Compound & System & Method & Remark & Result \\
\hline
gas-phase oxidative addition Ru(PhEt) + NH3 → RuH(PhEt)(NH2) & PhEt: ethylbenzene & PW6B95-D3(BJ)//ωB97X-D3(BJ) (ωB97X-V for some structures) & the same calculation in ωB97M-V missed its lab check on activation energies & enthalpic barrier at 298 K from infinitely separated reactants along the triplet reaction path 14.1 kJ mol⁻¹ \\
gas-phase reaction Y(OtBu)3 → Y(OH)(OtBu)2 + Me2C=CH2 & - & CCSD(T)//PBE0-D3(BJ) & not checked against measurements & ΔH‡_298K for a single step 280.2 kJ mol⁻¹ \\
gas-phase reaction GaH2(vinyl) → GaH3 + C2H2 & - & CCSD(T)//PBE0-D3(BJ) & not checked against measurements & ΔH‡_298K for a single step 203.9 kJ mol⁻¹ \\
the gas-phase reaction Al(EtCp)(CH3)2 → Al(CH3)3 + cyclo[C(CH2)CHCHCHCH] & - & ωB97M-V//PBE0-D3(BJ) & this method missed its lab check on main-group barriers; a bond opens before this saddle, over an unknown barrier & activation enthalpy ΔH‡ at 298 K, one step 201.6 kJ mol⁻¹ \\